Simulation summary

With DFT (PBEsol), we obtain for the band of the in-plane vibration of H bonded to three Ru (the higher in wavenumber of 2 such; one mode per cell) at the reacting site after the step N2H4 → NHNH2* + H* (N2H4 dissociates at a bond to H) on bare Ru(0001) (1.0 nm² cell) (remark: such values missed their lab check in r2SCAN+rVV10; the product may have lower forms) a harmonic wavenumber of 837 cm-1.

With rev-vdW-DF2, we obtain for the reaction Mo(N(CH3)2)N* → Mo(N(CH3)2)* + N* on Mo/N-terminated β-Mo2N(001) (remark: this method missed its lab check) an activation barrier from the adsorbed reactant of 1.20 eV.

With transition-state theory on optB88-vdW//r²SCAN+rVV10, we obtain for butanethiol adsorbed on hydroxylated hexagonal La2O3(0001) (10.0 OH/nm²) (surface cell area 1.20 nm²) (remark: not checked against measurements; includes a rearrangement of the surface; the slab has a lower form; the surface has many forms, and lower ones may exist) a Arrhenius activation energy of molecular desorption (250 °C) of 0.78 eV, a log10 of the rate constant of molecular desorption in s⁻¹ (150 °C) of 8.3, a log10 of the rate constant of molecular desorption in s⁻¹ (250 °C) of 10.1, a log10 of the rate constant of molecular desorption in s⁻¹ (350 °C) of 11.3 and a log10 of the rate constant of molecular desorption in s⁻¹ (450 °C) of 12.1.

With RPBE + harmonic transition-state theory on rescaled r²SCAN geometries and vibrations, we obtain for interstitial oxygen (O_i) diffusion in RuAl (No. 221) (remark: not checked against measurements) a log10 of the diffusivity in m²/s (100 °C) of -24.7, a log10 of the diffusivity in m²/s (400 °C) of -16.5, a log10 of the diffusivity in m²/s (800 °C) of -12.6, an activation energy of diffusion (Arrhenius slope at 400 °C) of 1.37 eV and a log10 of the diffusion prefactor D0 in m²/s (400 °C) of -6.2.

Calculations on Ge on Zr's site in HfZrO4 (P21) (an ordered alloy) with DD-RSH-CAM yield a lowest stable charge of -2 e.

Calculations on an extra H atom in amorphous TaN (in one cell, at the most stable site, with nearby atoms Ta 1.86, Ta 1.92, N 2.23 Å away, without zero-point energy) with RPBE on rescaled r²SCAN geometries (remark: not checked against measurements; a learned potential made the glass) yield a solution energy at the most stable site (per atom, from H2 gas) of -0.09 eV.

Calculations on gaseous Te(NH2)(NEtMe) (name: amido(ethylmethylamido)tellurium) with ωB97M-V//ωB97X-D3(BJ) yield a Te 5p share of the extra electron's orbital in the relaxed anion of 50 %, a N 2p share of the extra electron's orbital in the relaxed anion of 37 % and a root-mean-square radius of the extra electron's orbital in the relaxed anion of 2.2 Å.

Calculations on one impact of a neutral 25 eV He atom on bare W(100) slab (normal impact, aim point at in-plane distances of 1.46 and 1.59 Å from two outermost-layer W atoms, sample at 0 K, depths referenced to the topmost host atom, negative outward) with r²SCAN molecular dynamics (remark: one trajectory, not a mean) yield a kinetic energy of the slab (at 97.1 fs) of 3.73 eV, a kinetic energy of the slab (at 142.6 fs) of 5.76 eV and a kinetic energy of the slab (at 226.6 fs) of 4.80 eV.

With ωB97M-V//ωB97X-D3(BJ), we obtain for the gas-phase dissociation AlMe3(AsH3)⁺ → AlMe3 + AsH3⁺ (remark: not checked against measurements) a dissociation energy at 0 K of 1.76 eV.

Calculations on an O vacancy near the interface of amorphous HfO2 on amorphous SiO2 (0.3 Å into the amorphous HfO2 from interface 1, at a site bonded to 1 Hf + 1 Si) with r2SCAN meta-GGA (remark: one site in one model; a lower structure may be missing; the same calculation in HSE06 missed its lab check) yield an effective correlation energy U (charge +1) of -1.45 eV.

Calculations on the gas-phase ion-pair formation e⁻ + AsH(NHMe)2 → AsH(NHMe)⁻ + NHMe⁺ (rearranged) + e⁻ with r²SCAN-D4//ωB97X-D3(BJ) (remark: not checked against measurements) yield a thermochemical threshold energy at 0 K of 7.76 eV.

With r²SCAN+rVV10, we obtain for cubic rocksalt (B1) Al0.67Sc0.33N with 8.33% yttrium substitution on the cation sublattice (0 GPa, Al28Sc16Y4N48 quasirandom supercell, single configuration) a mean Bader charge of Al of 2.51 e, a mean Bader charge of Sc of 1.89 e, a mean Bader charge of Y of 1.96 e and a mean Bader charge of N of -2.26 e.

With PBE0-D3(BJ)//ωB97X-D3(BJ), we obtain for the gas-phase ion-pair formation e⁻ + InMe(NHMe) → InMe⁻ + NHMe⁺ (rearranged) + e⁻ (remark: not checked against measurements) a thermochemical threshold energy at 0 K of 7.16 eV.

Calculations on the etch step (*Si)GeH(OH)2 + HF(g) + H2O(g) → *SiH + GeHF(OH)2(g) + H2O(g) (HF breaking the last Ge-Si back bond, with H2O as the proton's relay) on Si(111) surface with each topmost Si atom bonded to one H atom (cell area 1.15 nm²) with r²SCAN+rVV10 (remark: not checked against measurements) yield a co-adsorption energy of both molecules before reaction (negative if bound) of -1.21 eV, a reaction energy (from the separated reactants to the separated products) of -0.24 eV, a reaction energy (from the separated reactants to the adsorbed products, before desorption) of -0.96 eV and a desorption energy of both gaseous products of 0.72 eV.

Calculations on yttrium on the hafnium site in m-HfO2 (charge 0, spin 1/2, about C1 symmetry, nucleus: O with 2 Hf at 2.14 to 2.16 Å and 1 Y at 2.37 Å, with the most spin) with PBEsol on HSE06 geometries (remark: a lower, rearranged state exists) yield an isotropic ¹⁷O hyperfine coupling a of -16.9 MHz, an axial ¹⁷O hyperfine coupling b (A∥ = a + 2b) of -67.4 MHz, a quadrupole coupling eQVzz/h of ¹⁷O of -7.53 MHz and a net spin on the atom (in its Voronoi cell) of 0.462 electrons.

With DFT (PBEsol), we obtain for F at the Ir(111)/TiN(111) coincidence interface with Ti-terminated TiN (areal solute density 1/1.02 nm⁻², commensurate 16:13 surface cells, θ = 13.9°, ε(TiN) = 0.8%, 0.8%) (remark: the same calculation in r2SCAN missed its lab check; an idealized interface, with no sites tried inside the TiN; the conductor would break within itself first) a Rice-Wang change in the work of separation per solute atom (negative if embrittling) (solute on the TiN fracture surface) of -4.41 eV.

Calculations on the etch step (*O)SiF3 + HF(g) + H2O(g) → *OH + H2O(g) + SiF4(g) (HF breaking the last Si-O back bond, with H2O as the proton's relay; once the site has reacted with 1 HF) on α-quartz SiO2(0001) with 9.7 geminal OH groups per nm² (1.44 nm² supercell) with r²SCAN+rVV10 yield a zero-point correction to the activation barrier (from an intermediate) of -0.01 eV, a zero-point correction to the transition-state energy (relative to the separated reactants) of 0.18 eV, a zero-point correction to the co-adsorption energy of both molecules before reaction of 0.18 eV and a zero-point correction to the reaction energy (from the separated reactants to the separated products) of 0.08 eV.

Calculations on a single gas-phase pair of neutral Si and As atoms (lowest electronic state found, head-on collision, vs. center-of-mass energy) with scalar-relativistic MP2 (remark: not checked against measurements) yield a distance of closest approach (at 1000 eV) of 0.4871 Å and a distance of closest approach (at 3000 eV) of 0.3217 Å.

With r2SCAN meta-GGA, we obtain for an O atom (bonded to 3 In and 1 Ga; 3.99 Å from the defect) at interstitial H (charge +1; as a hydroxyl; nearest metals In at 2.6 Å, In at 2.8 Å, In at 2.9 Å, In at 3.0 Å and Ga at 3.1 Å) in In-Ga-Zn oxide (amorphous, 2:2:1 metal atomic ratio) (remark: such values missed their lab check; a learned potential made the glass) a quadrupole coupling C_Q of ¹⁷O of -3.58 MHz and a field-gradient asymmetry η of 0.85.

Calculations on bulk GaAs (F-43m) in which 3.7% of the gallium sites are occupied by cadmium (impurity density 8.1×10²⁰ cm⁻³) (neutral dopants in a periodic supercell, undoped r2SCAN lattice parameters, without SOC) with HSE06 on r²SCAN geometries (remark: not checked against measurements) yield a shift on doping of the lowest level into which the valence band edge splits of -0.540 eV, a spectral weight of the lowest level into which the valence band edge splits of 10 %, a shift on doping of the second-lowest level into which the valence band edge splits of 0.180 eV and a spectral weight of the second-lowest level into which the valence band edge splits of 88 %.

With PBEsol + Boltzmann transport with a constant relaxation time, we obtain for Bi2PdO4 (No. 108) (r²SCAN geometry) (remark: the same calculation in r2SCAN missed its lab check on Hall coefficients for a constant mean free path; it has a gap, or nearly one, in some functional, so may be no metal) an ordinary weak-field Hall coefficient at 295 K (negative if electron-like) (field along a) of 12.0 ×10⁻¹⁰ m³/C, an ordinary weak-field Hall coefficient at 295 K (negative if electron-like) (field along c) of -34.6 ×10⁻¹⁰ m³/C and an ordinary weak-field Hall coefficient at 295 K (negative if electron-like) (averaged over directions) of -3.55 ×10⁻¹⁰ m³/C.

With rev-vdW-DF2, we obtain for the reaction MoH(EtCp)2* → MoH(EtCp)* + (EtCp)* on Mo(110) (remark: this method puts whole depositions too far uphill) a reaction energy (each species adsorbed separately) of -0.27 eV.

Calculations on a Ga atom (bonded to 4 O; 2.72 Å from the defect) at interstitial H (charge -1; as H on metal; nearest metals Ga at 1.8 Å, Zn at 1.8 Å, Zn at 2.0 Å, Ga at 2.7 Å and In at 3.5 Å) in amorphous phase of InGaZnO4 (270 K/ps quench) with LAK on r²SCAN geometries (remark: such values missed their lab check; a learned potential made the glass; usually not the lowest form at this charge) yield a quadrupole coupling C_Q of ⁷¹Ga of 22.7 MHz.

With r²SCAN+rVV10, we obtain for one He atom + pristine 1L-WSe2 (1H phase, no substrate) (remark: r2SCAN+rVV10 missed its lab check on the few such cases measured; the top may be in a higher spin state) an energy relative to the free gas (at the transition state for passing through) of 5.06 eV, a barrier to pass through the sheet from its physisorption well of 5.07 eV and a barrier from its well within the opening to the highest point of its way through of 0.33 eV.